Task: estimate the transition-state theory on r2SCAN+rVV10 result for isolated Rh(ads) at step B (triangular microfacet) of Ir(111) (remark: this method missed its lab check on barriers; the program warned about an electronic state).
Answer: Γ_hop per path for step descent at 25 °C 12000 s⁻¹, Γ_hop per path for step descent at 100 °C 520000 s⁻¹, Γ_hop per path for step descent at 250 °C 4e+07 s⁻¹ and Γ_hop per path for step descent at 400 °C 4.4e+08 s⁻¹